DFT results

magnesium manganese tantalum oxide (Mg7MnTa16O48) in Fmmm, (100) surface; r2SCAN; surface energy σ 1.24 J/m^2
Ta2Ru in I4/mmm, (001) surface; RPBE; CO adsorption energy (RPBE) -1.544 eV
Lu2Co3Al intermetallic in R-3m, (10-11) surface; r2SCAN; vacuum work function 2.91 eV
Al2CO in R-3m; evGW0 from r2SCAN; evGW0 direct band gap 2.43 eV
Ba3Au8 intermetallic in Immm; r2SCAN; D_calc 11.21 g/cm^3; energy relative to competing phases 24 meV atom⁻¹; atomization energy per atom 3.72 eV atom⁻¹; density of states at the Fermi energy 0.27 per eV per atom
BaIn2Te2S2 in Cccm; r2SCAN+rVV10; volume per atom 33.3 Å3/atom
titanium molybdenum boride (Ti3Mo3B4) in Amm2; r2SCAN; D_calc 6.98 g/cm^3; energy relative to competing phases 17 meV atom⁻¹; atomization energy per atom 6.26 eV atom⁻¹; density of states at the Fermi energy 0.34 per eV per atom
Cu2SnSe2S in Cc; r2SCAN+rVV10; volume per atom 21.8 Å3/atom